Task: estimate the r2SCAN ΔSCF on r2SCAN+rVV10 geometries result for an O atom (in HO3; bonded to 2 O) of reacted O3 (turned into HO3 (with H from the slab, on Ge)) on Ge(100)-(2×1), with one H on each dimer atom (coverage 0.78 per nm²) (remark: other products may be lower; less sure, as electrons probably drifted into a level that the hole pulls down).
Answer: core-level O 1s binding energy (from the vacuum level of the adsorbate-free surface, calibrated to one measured line) 538.64 eV

Task: estimate the r2SCAN ΔSCF on r2SCAN+rVV10 geometries result for an O atom (in COS; bonded to C, and to Si of the surface; accepting an H bond from O) of reacted COS (turned into C2H3OS (with CH3 from the slab, on Si)) on α-cristobalite SiO2(101) surface with 2.4 OSi(CH3)3 and 2.4 OH groups per nm² (θ = 0.61 nm⁻²) (remark: its lab check passed, but had no case like this; one of several forms of this termination; other products may be lower).
Answer: core-level O 1s binding energy (from the vacuum level of the adsorbate-free surface, calibrated to one measured line) 537.85 eV, core-level O 1s binding-energy shift (relative to the substrate's own line) 0.59 eV, initial-state part of the O 1s shift (relative to the substrate's own line) 1.00 eV and final-state (screening) part of the O 1s shift (relative to the substrate's own line) -0.41 eV

Task: estimate the r2SCAN ΔSCF on r2SCAN+rVV10 geometries result for a surface O atom (bonded to 2 Zr, and to Zr of the adsorbate; 0.6 Å below the adsorbate-free surface's top heavy atom; one of 2 alike) beside the adsorbed product of the step O-H* + Zr(NEtMe)4 → O-Zr(NEtMe)3* + HNEtMe on hydroxylated monoclinic ZrO2(001), with 7.5 bridging OH per nm² (coverage 0.93 per nm²) (remark: its lab check passed, but had no case like this; the product may have lower forms).
Answer: core-level O 1s binding energy (from the vacuum level of the adsorbate-free surface, calibrated to one measured line) 534.65 eV, core-level O 1s binding-energy shift (relative to the substrate's own line) -0.37 eV, initial-state part of the O 1s shift (relative to the substrate's own line) -0.39 eV and final-state (screening) part of the O 1s shift (relative to the substrate's own line) 0.02 eV

Task: estimate the HSE06 ΔSCF on r2SCAN+rVV10 geometries result for an O atom (in N2O; bonded to N, and to Si of the surface) of reacted N2O (turned into CH3N2O (with CH3 from the slab, on Si)) on Si(111)–CH3 (one Si–CH3 bond on each surface Si) (θ = 0.87 nm⁻²) (remark: other products may be lower).
Answer: core-level O 1s binding energy (from the vacuum level of the adsorbate-free surface, calibrated to one measured line) 536.07 eV

Task: estimate the r2SCAN ΔSCF on r2SCAN+rVV10 geometries result for an O atom (in C3H9OSi; bonded to Si, and to Hf of the surface) of reacted SiMe3(OH) (split into C3H9OSi (on Hf) and H (on O)) on clean (-111)-oriented monoclinic HfO2 surface (θ = 0.76 nm⁻²) (remark: its lab check passed, but had no case like this; other products may be lower).
Answer: core-level O 1s binding energy (from the vacuum level of the adsorbate-free surface, calibrated to one measured line) 535.23 eV, core-level O 1s binding-energy shift (relative to the substrate's own line) -0.25 eV, initial-state part of the O 1s shift (relative to the substrate's own line) -0.87 eV and final-state (screening) part of the O 1s shift (relative to the substrate's own line) 0.62 eV

Q: What does r2SCAN ΔSCF on r2SCAN+rVV10 geometries give for a surface O atom (bonded to 2 Al, and to Si of the adsorbate; accepting an H bond from O; 0.1 Å above the adsorbate-free surface's top heavy atom; one of 2 alike) beside the adsorbed product of the step O-H* + O-Si(OEt)3* → (O)2Si(OEt)2* + EtOH (earlier: Si(OEt)4 binds at O-H and loses OEt as EtOH) on hydroxylated α-Al2O3(0001) surface with 15.3 bridging OH groups per nm² (θ = 0.73 nm⁻²) (remark: its lab check passed, but had no case like this; the product may have lower forms)?
A: The core-level O 1s binding energy (from the vacuum level of the adsorbate-free surface, calibrated to one measured line) is 535.26 eV, the core-level O 1s binding-energy shift (relative to the substrate's own line) is 1.02 eV, the initial-state part of the O 1s shift (relative to the substrate's own line) is 0.67 eV and the final-state (screening) part of the O 1s shift (relative to the substrate's own line) is 0.35 eV.

Task: estimate the PBEsol ΔSCF on r2SCAN geometries result for an O atom (bonded to 3 Hf at 1.97 to 2.78 Å; 3.0 Å from the defect's centre; 4.5 Å into the monoclinic HfO2(010) from the electrode's outer plane) at interstitial O (4.1 Å into the monoclinic HfO2(010) from the electrode's outer plane) in a stack of monoclinic HfO2(010) between TiN(001) electrodes (remark: atoms' shifts narrowly missed their lab check; one small model of the interface; the stack has a lower, rebuilt form; includes a wider rearrangement of the stack; atoms move off their sites; the oxide's binding energies are probably too high).
Answer: core-level O 1s binding energy (from the Fermi level, calibrated to one measured line) 530.67 eV

Task: estimate the PBEsol ΔSCF on r2SCAN+rVV10 geometries result for a surface O atom (bonded to H and La, and to Hf of the adsorbate; donating an H bond to O; 0.2 Å above the adsorbate-free surface's top heavy atom) beside the adsorbed product of the step O-Hf(C5H5)(NMe2)2* + H2O → O-Hf(C5H5)(NMe2)(OH)* + HNMe2 (earlier: HfCp(NMe2)3 binds at O-H and loses NMe2 as HNMe2) on hydroxyl-terminated hexagonal La2O3(0001) with a surface OH density of 10.0 nm⁻² (θ = 0.83 nm⁻²) (remark: its lab check passed, but had no case like this; one of several forms of this termination; the surface is metastable, as it has a lower form; the product may have lower forms; a little less sure, as it converged slowly).
Answer: core-level O 1s binding energy (from the vacuum level of the adsorbate-free surface, calibrated to one measured line) 534.47 eV